{"compound": "TiSi (titanium monosilicide)", "space_group": "Cmcm, orthorhombic", "method": "DFT-r2SCAN", "Ti 3d orbital occupancy per atom": 3.1, "occupied Ti 3d band centre relative to E_F [eV]": -2.06, "Si 3p orbital occupancy per atom": 3.0, "occupied Si 3p band centre relative to E_F [eV]": -4.08}
{"compound": "double perovskite Ca₂LuTaO₆", "method": "DFT-r2SCAN", "O 2p orbital occupancy per atom": 5.1, "occupied O 2p band center relative to the valence band maximum [eV]": -1.89}
{"compound": "Pd₄Pt₅", "space_group": "Immm, orthorhombic", "method": "DFT-r2SCAN", "Pd 4d orbital occupancy per atom": 9.2, "occupied Pd 4d band centre relative to E_F [eV]": -2.71, "Pt 5d orbital occupancy per atom": 8.9, "occupied Pt 5d band centre relative to E_F [eV]": -3.29}
{"compound": "BaPd₂Sn₃", "space_group": "C2/m, monoclinic", "method": "DFT-r2SCAN", "Sn 5p orbital occupancy per atom": 2.8, "occupied Sn 5p band centre relative to E_F [eV]": -3.02}
{"compound": "CuMgScSe₃", "space_group": "P2₁/m, monoclinic", "method": "DFT-r2SCAN", "Cu 3d orbital occupancy per atom": 9.8, "occupied Cu 3d band center relative to the valence band maximum [eV]": -2.53, "Sc 3d orbital occupancy per atom": 1.7, "Se 4p orbital occupancy per atom": 5.0, "occupied Se 4p band center relative to the valence band maximum [eV]": -3.31}
{"compound": "SrMo₂O₂(P₂O₇)₂", "space_group": "P2₁/c, monoclinic", "method": "r2SCAN+U", "Mo 4d orbital occupancy per atom": 3.5, "occupied Mo 4d band center relative to the valence band maximum [eV]": -4.48, "P 3p orbital occupancy per atom": 1.1, "occupied P 3p band center relative to the valence band maximum [eV]": -6.07, "O 2p orbital occupancy per atom": 5.0, "occupied O 2p band center relative to the valence band maximum [eV]": -3.70}
{"compound": "Hf₆RhAs₂", "space_group": "P6̄2m, hexagonal", "method": "DFT-r2SCAN", "As 4p orbital occupancy per atom": 3.7, "occupied As 4p band centre relative to E_F [eV]": -4.17}
{"compound": "Sr2CuO2Br2", "space_group": "I4/mmm", "method": "r2SCAN+U+rVV10", "Cu 3d orbital occupancy per atom": 9.3, "occupied Cu 3d band center relative to the valence band maximum [eV]": -3.61, "O 2p orbital occupancy per atom": 5.3, "occupied O 2p band center relative to the valence band maximum [eV]": -2.15, "Br 4p orbital occupancy per atom": 5.7, "occupied Br 4p band center relative to the valence band maximum [eV]": -2.33}
{"compound": "Rb2Li2GeO4", "space_group": "P-1", "method": "DFT-r2SCAN", "Rb 4p orbital occupancy per atom": 6.0, "occupied Rb 4p band center relative to the valence band maximum [eV]": -9.55, "Ge 4s orbital occupancy per atom": 0.6, "occupied Ge 4s band center relative to the valence band maximum [eV]": -5.85, "Ge 4p orbital occupancy per atom": 1.0, "occupied Ge 4p band center relative to the valence band maximum [eV]": -3.03}
{"compound": "SrPdRuO₆", "space_group": "P312, trigonal", "method": "DFT-r2SCAN", "Pd 4d orbital occupancy per atom": 7.8, "occupied Pd 4d band centre relative to E_F [eV]": -4.34, "Ru 4d orbital occupancy per atom": 5.4, "occupied Ru 4d band centre relative to E_F [eV]": -4.79, "O 2p orbital occupancy per atom": 4.8, "occupied O 2p band centre relative to E_F [eV]": -3.32}
{"compound": "K4CaPu3O12", "space_group": "Im-3m", "method": "r2SCAN+U", "K 3p orbital occupancy per atom": 6.0, "occupied K 3p band center relative to the valence band maximum [eV]": -12.52, "Pu 6d orbital occupancy per atom": 1.6, "occupied Pu 6d band center relative to the valence band maximum [eV]": -3.74, "Pu 5f orbital occupancy per atom": 4.7, "occupied Pu 5f band center relative to the valence band maximum [eV]": -2.22}
{"compound": "CuHg₂InS₄", "space_group": "Pmn2₁, orthorhombic", "method": "DFT-r2SCAN", "Cu 3d orbital occupancy per atom": 9.7, "occupied Cu 3d band centre relative to E_F [eV]": -1.54, "Hg 5d orbital occupancy per atom": 10, "occupied Hg 5d band centre relative to E_F [eV]": -7.05, "In 5s orbital occupancy per atom": 1.0, "occupied In 5s band centre relative to E_F [eV]": -7.25}